Within rev-vdW-DF2, the reaction CH3CH(CH3)OH* → CH3CH(CH2)OH* + H* on Rh(111) precovered with 1.9 acac per nm² (1.57 nm² cell, acac: acetylacetonate) (remark: this method missed its lab check on clean surfaces' barriers; the clean surface's cell may differ in width) is found to have a coverage-induced shift of the transition-state energy from its clean-surface value, both relative to the gas phase of -0.14 eV.